Relaxed structures from a DFT study of the reaction SiH2Cl2* → SiH2Cl* + Cl* on Si-terminated MnP-type RhSi(011) (axes b < a < c) precovered with 10.1 F per nm²

They can include metastable forms and reference structures, such as a clean host or a free molecule. Learned potentials proposed many of the starting structures, and made any amorphous part.

A slab (F16Rh48Si48), relaxed in rev-vdW-DF2 with the first 48 atoms held:
112
Lattice="13.2151 0 0 -5.5688 11.9845 0 0 0 25" pbc="T T F"
Si 12.645 1.027 6
Si 5.431 1.414 6
Si 7.949 4.023 6
Si 0.735 4.41 6
Si 3.253 7.019 6
Si 9.255 7.406 6
Si -1.443 10.016 6
Si 4.559 10.403 6
Rh 10.353 0.718 6.726
Rh 1.421 2.201 6.726
Rh 5.657 3.714 6.726
Rh 9.94 5.197 6.726
Rh 0.961 6.71 6.726
Rh 5.244 8.194 6.726
Rh -3.735 9.707 6.726
Rh 0.548 11.19 6.726
Rh 3.475 0.243 6.992
Rh 7.711 1.756 6.992
Rh -1.221 3.239 6.992
Rh 3.015 4.752 6.992
Rh 7.298 6.235 6.992
Rh -1.681 7.748 6.992
Rh 2.602 9.231 6.992
Rh 6.838 10.744 6.992
Si 3.701 2.543 7.718
Si 9.702 2.93 7.718
Si -0.995 5.539 7.718
Si 5.006 5.926 7.718
Si 7.524 8.535 7.718
Si 0.31 8.922 7.718
Si 2.828 11.531 7.718
Si -4.386 11.918 7.718
Si 0.161 2.173 8.795
Si 6.162 2.559 8.795
Si 8.68 5.169 8.795
Si 1.466 5.556 8.795
Si 3.984 8.165 8.795
Si -3.23 8.552 8.795
Si -0.712 11.161 8.795
Si 5.289 11.548 8.795
Rh 6.848 0.35 9.521
Rh 11.084 1.863 9.521
Rh 2.152 3.346 9.521
Rh 6.388 4.859 9.521
Rh -2.544 6.343 9.521
Rh 1.692 7.856 9.521
Rh 5.975 9.339 9.521
Rh -3.004 10.852 9.521
Rh -0.459 4.369 9.724
Rh 8.051 7.367 9.728
Rh -0.953 8.921 9.74
Rh 3.352 10.369 9.706
Rh 7.554 11.918 9.709
Rh 4.251 1.419 9.764
Rh 8.449 2.938 9.781
Rh 3.728 5.916 9.756
Si -0.26 6.712 10.45
Si 8.234 9.71 10.433
Si 9.105 0.703 10.464
Si 1.943 1.088 10.482
Si 4.411 3.758 10.502
Si 10.509 4.064 10.508
Si 5.764 7.073 10.467
Si 1.067 10.069 10.495
Si 5.593 0.422 11.642
Si 0.9 3.383 11.644
Si 6.938 3.765 11.629
Si 9.467 6.379 11.633
Si 11.634 0.757 11.683
Si 2.297 6.722 11.698
Si 4.749 9.349 11.679
Si -2.374 9.779 11.705
Rh 3.237 0.029 12.166
Rh 7.671 1.553 12.198
Rh 11.789 3.031 12.208
Rh 2.884 4.454 12.191
Rh 7.181 6.105 12.172
Rh -1.723 7.582 12.161
Rh 2.413 9.081 12.153
Rh 6.818 10.514 12.16
Rh 0.685 1.088 12.426
Rh 5.053 2.739 12.443
Rh 0.321 5.697 12.376
Rh 4.634 7.171 12.429
Rh 8.834 8.597 12.357
Rh 4.081 11.548 12.397
Rh 9.23 4.129 12.451
Rh -0.092 10.168 12.506
Si 9.877 1.873 13.271
Si 0.518 7.913 13.282
Si 6.591 8.31 13.276
Si -4.256 10.871 13.272
Si 1.972 10.964 13.685
F 3.381 1.594 13.849
F 7.09 0.485 14.266
Si 5.325 4.193 14.267
Si 10.386 5.051 14.269
Si 1.722 2.049 14.433
F 2.211 3.631 14.422
F 6.748 4.988 14.418
F 4.311 5.464 14.425
F -2.712 6.688 14.352
F -1.255 4.69 14.451
F 0.13 2.335 14.794
F 10.029 1.747 14.867
F 0.58 7.84 14.888
F 6.541 8.362 14.882
F -4.015 10.695 14.851
F 2.361 10.332 15.11
F 5.186 3.375 15.62
F 9.677 4.664 15.637
F 2.087 1.377 15.833
